monoclinic Ni2Cu3AlIn4 in No. 8 / LDA (remark: doubtful: it includes the strain energy of another functional's geometry) / enthalpy of mixing ΔH_mix from the Cm end members Ni2Cu3Al5 and Ni2Cu3In5 7.338 meV atom⁻¹